DFT results

Calculations on the product complex of the gas-phase ligand exchange In(CH3)3 + AlI3 → In(CH3)2I + Al(CH3)I2 (singlet) with ωB97X-D3(BJ) yield a d(Al–C) for the bond formed by the reaction of 1.94 angstrom and an Al–C Mayer BO (bond made in the reaction) of 1.17.

With PBE0-D3(BJ) on r²SCAN+rVV10 geometries, we obtain for one HCl molecule in hydrogenated amorphous carbon (a-C:H, 36 at.% H, C96H54 cell) (most stable site in a single supercell, center 2.35 Å from the nearest unperturbed host atom, shortest guest–host distance d(H–H) = 2.25 Å) (remark: not checked against measurements; the glass is a bond-switching model; for the intact gas, which may also react with the glass) a dissolution energy (referenced to the free gas, negative if favorable) of -0.29 eV.

With rev-vdW-DF2//r²SCAN+rVV10, we obtain for the reaction H* + H* → H2(g) (recombinative desorption; both atoms leave one Ge atom) with both atoms from the first of two neighbouring top atoms that aren't dimerised (GeH-H and GeH-H) on biaxially strained H-covered Ge(001)-(2×1), ε = −3.0% (surface supercell of 2.41 nm²) (remark: not checked against measurements) a net reaction energy to the desorbed, separated products of 0.51 eV and a reaction energy ΔE before by-product desorption, products adsorbed of 0.75 eV.

With ωB97M-V//ωB97X-D3(BJ), we obtain for the gas-phase reaction Hf(CH3O)(MeCp)2(CH3) + cyclo[OSiH2OSiH2] → Hf(OSiH2OSiH2OCH3)(MeCp)2(CH3) (second reactant: a molecular model of a siloxane ring of two Si; surface modeled: silica) (remark: not checked against measurements) a TS enthalpy at 298 K relative to separated reactants (singlet pathway, step 2 of 2) of -99.6 kJ/mol.

With LAK on r²SCAN geometries, we obtain for an O atom (bonded to 3 In and 1 Ga; 3.90 Å from the defect) at interstitial H (charge +1; as a hydroxyl; nearest metals Zn at 2.4 Å, Zn at 2.5 Å, In at 2.5 Å, Zn at 2.5 Å and Ga at 2.6 Å) in a-In–Ga–Zn–O with cation ratio In:Ga:Zn = 5:1:6 (remark: such values missed their lab check; a learned potential made the glass) an oxygen-17 quadrupolar coupling C_Q of 2.32 MHz.

With DFT (r2SCAN), we obtain for an isolated Al atom dissolved in a-SiOₓ of composition x = 1.75 (charge: 0, configurational average over supercells) (remark: not checked against measurements; the glass is a bond-switching model) a migration barrier over 10 Å from the lowest-energy site of 2.30 eV.

Calculations on a pair made of C at an interstitial site and H at an interstitial site (C_i–H_i) in Si (charge 0, spin 1/2, about C1 symmetry, nucleus: Si with 1 C at 1.84 Å and 2 Si at 2.28 Å, with the most spin) with r²SCAN on HSE06 geometries yield a N↑ − N↓ in the atom's Voronoi cell of 0.416 electrons.

With transition-state theory on rev-vdW-DF2//r²SCAN+rVV10, we obtain for tetrakis(ethylmethylamido)hafnium adsorbed on a full inhibitor layer of butylphosphonic acid (bound by BuPO3H2 + OH* → PC4H10O3* + H2O; 3.4 per nm²), less one molecule per cell, on amorphous SiO2 with 4.1 OH/nm² (supercell area of 1.45 nm²) (remark: not checked against measurements; one patch of a glass that a learned potential made; the slab has a lower form; with estimated vibrations) an Arrhenius activation energy E_a,des for desorption of the intact molecule, T = 250 °C of 1.28 eV, a log10[k_des,mol (s⁻¹)] at 150 °C of 9.6 and a log10[k_des,mol (s⁻¹)] at 250 °C of 12.5.